DFT results

Within HSE06 on r²SCAN geometries, an In atom (bonded to 4 O and 1 H; to 6 O without the defect; 1.82 Å from the defect) at an O vacancy holding one H (charge +1; as H on metal; the missing O was bonded to 3 In and 1 Zn; nearest metals In at 1.8 Å, In at 2.5 Å, In at 2.8 Å, In at 2.9 Å and Zn at 3.0 Å) in a-InGaZnO4 at a low density of 5.53 g/cm³ (remark: such values missed their lab check, which had only other elements; a learned potential made the glass) is found to have a ¹¹⁵In nuclear quadrupole coupling constant (C_Q) of 218 MHz.